First-principles data

crystal	space group	system	theory	remark	result
GeSi<sub>11</sub>	Pmm2	neutral Si vacancy (VSi) (site 6 of 7), 24-site supercell	DFT-PBE	doubtful	total spin moment per cell 0.125 μ_B; maximum local spin moment 0.008 μ_B
MgZn<sub>2</sub>In<sub>2</sub>O<sub>6</sub>	R3m	N-on-O substitution (NO) (next to 1 In and 3 Zn), x_N = 5.56%	BLYP+D3	-	total spin moment per cell 0.998 μ_B; maximum local spin moment 0.351 μ_B
half-Heusler TiPtSn	-	neutral Ti-on-Pt antisite (TiPt), 24-site supercell	DFT-PBE	-	total spin moment per cell 4 μ_B; maximum local spin moment 0.942 μ_B
BN	P-6m2	neutral Li interstitial, 48-atom cell	rev-vdW-DF2	doubtful: the moment doesn't fit the electron count, so bands are partly filled on this k-mesh	total spin moment per cell 0.854 μ_B; maximum local spin moment 0.152 μ_B
SrTiO<sub>3</sub> (strontium titanate)	Cm	vanadium-on-Ti substitution, biaxial ε<sub>∥</sub> = +0.75% on (11-20), 16.7% V	PBE+U	-	total spin moment per cell 1 μ_B; maximum local spin moment 0.959 μ_B
GaP (gallium phosphide)	-	neutral Ga vacancy (VGa), 32-site supercell	DFT-PBE	doubtful: the moment doesn't fit the electron count, so bands are partly filled on this k-mesh	total spin moment per cell 1.887 μ_B; maximum local spin moment 0.157 μ_B
Ge3Si	P63mc	neutral Ge vacancy (next to 1 Ge and 3 Si), 32-atom cell	DFT-PBE	-	total spin moment per cell 0.094 μ_B; maximum local spin moment 0.010 μ_B
ordered In<sub>0.5</sub>Al<sub>0.5</sub>N	P3m1	Hg-on-Al substitution (HgAl) (site 1 of 3), 1 of 9 replaced	DFT-PBE	doubtful	total spin moment per cell 0.500 μ_B; maximum local spin moment 0.045 μ_B
SnGeSSe<sub>3</sub>	-	Al-on-Ge substitution (AlGe) in a sheet, x_Al = 25%	DFT-PBEsol	doubtful	total spin moment per cell 0.168 μ_B; maximum local spin moment 0.011 μ_B
ordered Hf<sub>0.75</sub>Ti<sub>0.25</sub>N	P-1	vanadium-on-Hf substitution (site 2 of 2), +1.5% (010) biaxial strain ({110} of the parent cubic lattice), 1 out of 12 replaced	DFT-PBE	doubtful	total spin moment per cell 1.136 μ_B; maximum local spin moment 1.206 μ_B
SnPtS<sub>4</sub>	P-3m1	As-on-S substitution (AsS) (next to 3 Pt), 1 of 16 replaced	r2SCAN+rVV10	-	total spin moment per cell 0.938 μ_B; maximum local spin moment 0.174 μ_B
MnSO4	Cmcm	neutral Mn vacancy, 36-atom cell	DFT-PBEsol	-	total spin moment per cell 23 μ_B; maximum local spin moment 4.334 μ_B
ordered In<sub>0.5</sub>Ga<sub>0.5</sub>S	P-6m2	Cd-on-In substitution (CdIn), x_Cd = 25%	PBE+D3(BJ)	doubtful	total spin moment per cell 0.158 μ_B; maximum local spin moment 0.031 μ_B
CaCl2-type germanium dioxide	-	neutral Ge vacancy (VGe), (100)-oriented, in-plane biaxial strain of -1%, supercell size 24 atoms	DFT-PBEsol	doubtful: the moment doesn't fit the electron count, so bands are partly filled on this k-mesh	total spin moment per cell 3.692 μ_B; maximum local spin moment 0.345 μ_B
GaSBr	-	As-on-S substitution (AsS) in a sheet, x_As = 25%	PBEsol+D3(BJ)	doubtful	total spin moment per cell 0.000 μ_B; maximum local spin moment 0.000 μ_B
Pt3SSe5	-	Sb substituting for S in a sheet, 1 in 4	DFT-PBEsol	-	total spin moment per cell 1 μ_B; maximum local spin moment 0.071 μ_B
Pb<sub>2</sub>ZrTiO<sub>6</sub> (PZT 50/50)	Pmm2	neutral Zr-on-Pb antisite (ZrPb), 30-site supercell	DFT-PBEsol	doubtful: the moment doesn't fit the electron count, so bands are partly filled on this k-mesh	total spin moment per cell 1.417 μ_B; maximum local spin moment 0.413 μ_B
MgCdZnS<sub>3</sub>	P3m1	neutral H at an interstitial site (H<sub>i</sub>), 24-site supercell	DFT (LDA)	doubtful	total spin moment per cell 0.222 μ_B; maximum local spin moment 0.082 μ_B
HfZr3O8	Amm2	N substituting for O (site 2 of 6), 12.5% N	DFT-PBEsol	-	total spin moment per cell 1 μ_B
Sn2Si3Ge5	Cm	neutral Ge vacancy (site 4 of 5), 30-atom cell	DFT-PBE	doubtful	total spin moment per cell 0.378 μ_B; maximum local spin moment 0.063 μ_B
ordered Mg<sub>0.75</sub>Zn<sub>0.25</sub>O	Pm-3m	neutral Mg vacancy (VMg), 32-site supercell	DFT-PBE	doubtful: the moment doesn't fit the electron count, so bands are partly filled on this k-mesh	total spin moment per cell 0.972 μ_B; maximum local spin moment 0.068 μ_B
spinel CdCr2Se4	Fd-3m	neutral Cd vacancy, 28-atom cell	DFT (LDA)	-	total spin moment per cell 22.01 μ_B; maximum local spin moment 2.741 μ_B
Li<sub>2</sub>TaNbO<sub>6</sub>	R3	Mn-on-Li substitution (MnLi) (site 1 of 2), 1 of 8 replaced	PBE+U	doubtful: the moment doesn't fit the electron count, so bands are partly filled on this k-mesh	total spin moment per cell 4.897 μ_B; maximum local spin moment 4.543 μ_B
In<sub>3</sub>P<sub>2</sub>As	Pmm2	Sn-on-P substitution (SnP) (site 3 of 3), 1 of 8 replaced	DFT (LDA)	doubtful: the moment doesn't fit the electron count, so bands are partly filled on this k-mesh	total spin moment per cell 0.664 μ_B; maximum local spin moment 0.084 μ_B